First-principles data

(111)-oriented CaTiO3/CaZrO3 perovskite superlattice, 2/2 superlattice, fully relaxed, space group Pc, pseudocubic axes with a ≤ b ≤ c
functional: GGA-PBEsol
remark: not checked against measurements
lattice constant a: 3.891 Å
lattice constant b: 3.906 Å
lattice constant c: 3.906 Å
volume per formula unit: 59.32 Å³
mean bond angle at the anions that join octahedra: 149.0 degrees
largest deviation of a cell angle from 90°: 1.6 degrees

4H-SiC:V (P63mc, [V] = 1.3×10²¹ cm⁻³, 2.78% of C sites), ordered neutral dopants, h site next to 4 Si, undoped-host r2SCAN lattice, site symmetry Cs, no SOC
functional: r²SCAN
remark: not checked against measurements; another form is close in energy, and other methods may prefer it
mean energy of the majority-spin V d level in the conduction band (above the valence band edge): 3.48 eV
bottom of the majority-spin V d level in the conduction band (above the valence band edge): 3.08 eV
top of the majority-spin V d level in the conduction band (above the valence band edge): 4.23 eV
filling of the majority-spin V d level in the conduction band: 0.0 %
share on V of the majority-spin V d level in the conduction band: 47 %

Cl-terminated Si(100)-(2×1) (one Cl per dimer atom), etch step (*Ge)(*Si)SiCl2 + Cl2(g) → (*Ge)SiCl3 + *SiCl (Cl2 breaking the Si-Si back bond; once the site has reacted with 1 Cl2; Ge in place of one of the site's Si neighbours), periodic slab with a lateral area of 1.18 nm²
functional: r²SCAN+rVV10
remark: includes the strain of a crowded layer
length of the new Si-Cl bond in the product (shorter of two): 2.03 Å
length of the new Si-Cl bond in the product (longer of two): 2.13 Å

low-cristobalite SiO2(101) (single-silanol coverage: 4.9 nm⁻²), band of the symmetric C-H stretch of CH2 bonded to C and O (the lower in wavenumber of 2 such; one mode per cell) at the reacting site after the step O-HfCl3* + glycol → O-HfCl2(OCH2CH2OH)* + HCl (earlier: HfCl4 binds at O-H and loses Cl as HCl), lateral cell size 1.6 nm²
functional: r²SCAN+rVV10
remark: not checked against measurements; the product may have lower forms
infrared intensity (per cell, field normal to the surface): 0.0 km/mol

magnesium oxide (MgO), defect pair of a Na-on-Mg substitution and a Ti-on-Mg substitution, charge 0, spin 1/2, about Cs symmetry, nucleus: O with 5 Mg at 2.11 to 2.13 Å and 1 Ti at 2.12 Å, 2.12 Å from the atom with the most spin
functional: HSE
principal ¹⁷O hyperfine value (smallest in size): 4.08 MHz
principal ¹⁷O hyperfine value (middle in size): 4.43 MHz
principal ¹⁷O hyperfine value (largest in size): -5.56 MHz
core-polarization part of the isotropic ¹⁷O hyperfine coupling: 1.44 MHz

reaction AlH3(N(CH3)3)* → AlH2(N(CH3)3)* + H* on Al-terminated Al3Ti(110) precovered with 15.0 F per nm², simulation cell of 1.4 nm² in the surface plane
functional: rev-vdW-DF2
remark: this method missed its lab check on clean surfaces' barriers; the layer has a lower arrangement that the search missed; the barrier may be far too high, as the path may not begin at the reactant's lowest pose; the surface itself rearranges; counts from the reactant's rearranged layer; the top may be too high, as its layer is in a higher form than the reactant's; may include a further rebuilding of the surface; it binds differently on the clean surface
energy of the transition state less that on the clean surface, both relative to the gas: 1.56 eV

amorphous phase of In-Ga-Zn-O with 2:1:1 cation stoichiometry, Ga atom (neighbours O at 1.84, 1.92, 1.92 and 2.13 Å; H at 1.70 Å; nearest metal Zn at 3.08 Å; 1.69 Å from the defect) at an O vacancy holding one H (charge 0; as H on metal; the missing O was bonded to 1 In, 1 Ga and 1 Zn; nearest metals Ga at 1.7 Å, Zn at 1.9 Å, In at 2.5 Å, In at 3.7 Å and In at 3.9 Å)
functional: LAK on r²SCAN geometries
remark: a learned potential made the glass; it may ionize in a larger cell; this form is never the stable one in HSE06
net s spin on the atom (in its PAW sphere): 0.013 electrons
net p spin on the atom (in its PAW sphere): 0.018 electrons
net d spin on the atom (in its PAW sphere): 0.003 electrons

amorphous phase of In-Ga-Zn-O with 3:2:1 cation stoichiometry, In atom (bonded to 5 O; 3.04 Å from the defect) at interstitial H (charge +1; as a hydroxyl; nearest metals Zn at 2.3 Å, Ga at 2.4 Å, In at 2.6 Å, Ga at 3.0 Å and In at 3.0 Å)
functional: HSE06 on r²SCAN geometries
remark: such values missed their lab check, which had only other elements; a learned potential made the glass
quadrupole coupling C_Q of ¹¹⁵In: -277 MHz